| Compound | Symmetry | Case | Method | Remark | Result |
|---|---|---|---|---|---|
| FeCl4 | Cmmm | neutral Fe-on-Cl antisite (1-fold site), 30-atom cell | BEEF-vdW | doubtful: the moment doesn't fit the electron count, so bands are partly filled on this k-mesh | net spin moment of the cell 3.641 μB; largest spin moment on one atom 3.715 μB |
| wolframite-type MgMoO4 | P2/c | Pb substituting for Mo, 1 in 4 | PBEsol+SOC | - | net spin moment of the cell 1.999 μB; largest spin moment on one atom 0.541 μB; largest orbital moment on one atom, in size 0.002 μB |
| α-MoTe2 | - | substitutional lithium on the molybdenum site (Li_Mo), on 1 of 8 sublattice sites | N12 | doubtful: the moment doesn't fit the electron count, so bands are partly filled on this k-mesh | net spin moment of the cell 1.62 μB; largest spin moment on one atom 0.377 μB |
| MnAt2 | C2/m, #12 | neutral manganese on the astatine site (Mn_At), supercell of 36 atoms | LDA | - | net spin moment of the cell 4.043 μB; largest spin moment on one atom 4.726 μB |
| CsFeF4 | Pbcm, #57 | substitutional cobalt on the iron site (Co_Fe), 25% Co-doped | PBEsol+SOC | not the ground state; doubtful: the moment doesn't fit the electron count, so bands are partly filled on this k-mesh | net spin moment of the cell 18.58 μB; largest spin moment on one atom 4.125 μB; largest orbital moment on one atom, in size 0.149 μB |
| ordered GaP0.75Sb0.25 | I-42m, #121 | substitutional silicon on the phosphorus site (Si_P) (site 2 of 2), on 1 of 12 sublattice sites | PBEsol | doubtful | net spin moment of the cell 0.258 μB; largest spin moment on one atom 0.051 μB |
| ordered GaP0.375As0.625 | P2, #3 | neutral native arsenic interstitial (As_i), supercell of 32 atoms | LDA | doubtful: the moment doesn't fit the electron count, so bands are partly filled on this k-mesh | net spin moment of the cell 0.647 μB; largest spin moment on one atom 0.091 μB |
| WMo2Se2Te4 | P-6m2, #187 | neutral hydrogen interstitial (H_i), supercell of 36 atoms | LDA | doubtful | net spin moment of the cell 0.001 μB; largest spin moment on one atom 0.000 μB |